Calculated properties

We ran PBEsol (partly with r²SCAN force constants) + T-matrix and Boltzmann transport on a chromium-for-boron substitution (CrB) in zincblende BP (net charge -1 per defect, number density 1 x 10^20/cm^3, scattering by free charge carriers excluded) (remark: the same calculation in r2SCAN missed its lab check on dopants that give free carriers; from a small supercell, whose images affect the defect strongly) and found that its lattice thermal conductivity at 200 K is 270 W/(m K), its lattice thermal conductivity at 400 K is 125 W/(m K) and its lattice thermal conductivity at 600 K is 88.1 W/(m K).
When Al on Sn's site in rutile SnO2 (P42/mnm) (neutral, 1 unpaired electron, 1e20 defects/cm³, averaged over directions) is calculated with HSE06 (partly with r²SCAN force constants) + T-matrix and Boltzmann transport (remark: the same calculation in r2SCAN missed its lab check; leaves out scattering by the defect's spin or reorientation), the lattice thermal conductivity at 200 K is 47.6 W/(m K), the lattice thermal conductivity at 400 K is 25.5 W/(m K) and the lattice thermal conductivity at 600 K is 17.5 W/(m K).